ZrRh8Sb2 (Immm) by SG4 (remark: doubtful: it includes the strain energy of another functional's geometry) → heat of formation -0.38 eV per atom
La3Au2As4 (C2/m) by MACE-MPA-0 (machine-learned potential) → heat of formation -1.04 eV per atom
ScPt3Al2(10-10) slab (P6_3/mmc), thickness t = 3.7 Å by HSE (remark: doubtful: it includes the strain energy of another functional's geometry) → γ_surf 2.00 J/m^2
Sr2PtZn(100) slab (P2_1/m), thickness t = 5.8 Å by HISS (remark: doubtful: it includes the strain energy of another functional's geometry) → γ_surf 0.50 J/m^2
Ti4SnC2Se (P-6m2), (11-20) surface, 6.4 Å film by LDA → density of states N(E) averaged over approximately E_F ± 0.2 eV 0.713 states/eV per atom
Mo5RuPtAl (Pmm2), neutral Pt-on-Mo antisite (site 3 of 3), 32-atom cell, from the pure elements by PET-OMat-S (machine-learned potential) → energy of formation 0.56 eV
LaY3S6 (P21/m), (010) surface, 6.0 Å film by GGA-PBEsol → γ_surf 0.92 J/m^2
TaMo11Ir4 (P1), far pair by r²SCAN → density of states N(E) averaged over approximately E_F ± 0.4 eV 0.973 states/eV per atom, pairwise interaction energy ΔE_int (positive = repulsive) 0.022 eV